compound, system, functional, remark, result
"one Cu atom on suspended single-layer h-BN with a 21.8° tilt GB made of 5-7 rings, B-B bonded", "adsorbed from above, 96-atom sheet supercell", r²SCAN+rVV10, "the cell has a second, opposite boundary", highest occupied level relative to vacuum on the atom side -4.41 eV; E_LUMO vs. vacuum level on the side with the atom -3.28 eV
the Si adatom on Si-terminated CuAl2-type Ta2Si(211), top atoms shifted to the lowest form found in the cut's own cell, GGA-PBEsol, the same calculation in r2SCAN missed its lab check on pure metals' adatoms; this form of the face wouldn't be stable in equilibrium, migration barrier along [-111] 0.98 eV
amorphous SiO2 with 4.1 OH per nm², "reaction [C2H3O2]* + TiCl4 → Cl* + [C2H3O2]TiCl3 at a full inhibitor layer of acetic acid (bound by AcOH + OH* → C2H3O2* + H2O; 3.4 per nm²), 1.45 nm² cell, gas at 10 Pa", transition-state theory on rev-vdW-DF2//r²SCAN+rVV10, not checked against measurements; an unconfirmed saddle; one patch of a glass that a learned potential made; the slab has a lower form; with estimated vibrations, log10[k(250 °C)/s⁻¹] for the adsorbed precursor state reacting 0.1
amorphous In-Ga mixed oxide with a molar In-to-Ga ratio of 1:5, "Ga atom (neighbours O at 1.86, 1.86, 1.96, 2.01 and 2.02 Å; nearest metal Ga at 2.81 Å; 2.97 Å from the defect) at interstitial H (charge +1; as a hydroxyl; nearest metals Ga at 2.4 Å, Ga at 2.5 Å, In at 2.7 Å, Ga at 2.8 Å and Ga at 3.0 Å)", LAK on r²SCAN geometries, such values missed their lab check; a learned potential made the glass, NQCC C_Q for Ga-71 -16.3 MHz; quadrupole asymmetry parameter η 0.89
O dangling bond (backed by two Hf) with Cl in place of the O near the interface of amorphous HfO2 on monolayer WSe2, "in the amorphous HfO2, 1.1 Å away from interface 1", r²SCAN+rVV10, one site in one model; shallow levels aren't counted, stable charge state across the band gap of monolayer WSe2 0.00 e
twin boundary on the (11-25) plane of WC-structure WC, -, RPBE, not checked against measurements, work of separation (W_sep) 4.45 J/m2
W_4 cluster on the clean wurtzite ZnO(10-10) surface, non-reacted adsorption configuration, HSE06+D3(BJ)//r²SCAN+rVV10, the same calculation in r2SCAN+rVV10 missed its lab check; rests on an intact structure that is metastable against reacting with the surface; the program warned about an electronic state, energy of the heaped or upright form less the flat-lying form 0.29 eV
anosovite-type N5Ta3, "Si substituting for N (Si_N), 8f position, CN = 4 (Ta), average neighbour distance 2.12 Å", HSE06, this charge state isn't settled, "shortest Si–N bond length, q = +7 1.73 Å; off-center displacement of Si (charge state +7) 1.88 Å; shortest Si–N bond length, q = +5 1.69 Å; off-center displacement of Si (charge state +5) 2.82 Å; shortest Si–N bond length, q = +1 1.85 Å; off-center displacement of Si (charge state +1) 2.29 Å"